Crystal & System & Functional & Remark & Result \\
\hline
hydroxylated α-cristobalite SiO$_{2}$(101) (single silanols, 4.9 OH/nm²) & band of the Si-O stretch of O bonded to B and Si (mixed with the B-O stretch of O bonded to B and Si; the lower in wavenumber of 2 such; one mode per cell) at the reacting site after the step B-O-H* + Hf(NMe2)4 → B-O-Hf(NMe2)3* + HNMe2 (earlier: BCl3 binds at O-H and loses Cl as HCl, then H2O replaces the grafted group's Cl with OH, releasing HCl (twice)), in-plane cell area of 1.6 nm² & rev-vdW-DF2 & the product may have lower forms & mean bond length ⟨r⟩ of the stretching bonds 1.628 angstrom \\
OH-functionalized Si(111) surface with one group bonded to each top-layer Si & band of the symmetric Si-C stretch of CH3 bonded to Si (mixed with the symmetric Si-O stretch of O bonded to two Si; one mode per cell) at the reacting site after the step O-H* + SiMe3(NMe2) → O-SiMe3* + HNMe2, in-plane cell area of 1.2 nm² & PBEsol & an idealized termination; the product may have lower forms & mean bond length ⟨r⟩ of the stretching bonds 1.869 angstrom \\
hydroxylated ($\bar{1}$11) surface of monoclinic HfO$_{2}$ with 2.3 terminal OH/nm² and 2.3 bridging OH/nm² & band of the antisymmetric Si-Cl stretch of Cl bonded to Hf and Si (one mode per cell) at the reacting site after the step O-H* + Si(nPr)Cl3 → O-Si(nPr)Cl2* + HCl, in-plane cell area of 1.3 nm² & rev-vdW-DF2 & the product may have lower forms & mean bond length ⟨r⟩ of the stretching bonds 2.265 angstrom \\
hydroxylated α-Al2O3(0001), with 15.3 bridging OH per nm² & band of the Al-O stretch of O bonded to two Al and Ru (mixed with the bend of CH bonded to two C and Ru; one mode per cell) at the reacting site after the step O-H* + Ru(EtCp)2 → O-Ru(EtCp)* + EtCpH, 1.4 nm² cell & r²SCAN+rVV10 & the product may have lower forms & mean bond length ⟨r⟩ of the stretching bonds 1.772 angstrom; longitudinal interatomic force constant (Cartesian IFC) of the bond 13.2 eV/Å²; contribution of the assigned motion to the band 34 % \\